First-principles data

At the HSE06+D3(BJ) level, Nb substituting for Hf (site 1 of 3) in Hf3VS8 (P2/m) (1 in 6) shows a substitutional energy of 2.3 eV. According to optB88-vdW, a substitutional Na atom in bcc molybdenum (1 out of 32) (remark: doubtful: it includes the strain energy of another functional's geometry) has a substitutional energy of 2.7 eV. At the r2SCAN meta-GGA level, a Zn dopant on a Pd site (site 1 of 2) in D022 TaPd$_3$ (1 out of 27) shows a substitutional energy of 0.4 eV. According to r²SCAN+D3(BJ), Al substituting for C in K2MgC2O6 (R-3m) (1 in 8) has a substitutional energy of 0.5 eV. According to SG4, La substituting for Sr in Sr2Zn4AlSn3 (P-4m2) (1 in 8) (remark: doubtful: it includes the strain energy of another functional's geometry) has a substitutional energy of -0.5 eV. According to DFT (PBEsol), a Mo dopant on a Ta site in MgTiTa (P4/nmm) (1 out of 8) has a substitutional energy of -0.3 eV. According to DFT-LDA, a Sn dopant on a Ta site (site 2 of 2) in 6R-tantalum diselenide (R3m) (1 out of 8) (remark: doubtful: it includes the strain energy of another functional's geometry) has a substitutional energy of 3.4 eV. At the r²SCAN+rVV10 level, an As dopant on a Te site (next to 1 In and 2 Sc) in ScInTe$_3$ (Cc) (1 out of 18) shows a substitutional energy of 1.4 eV.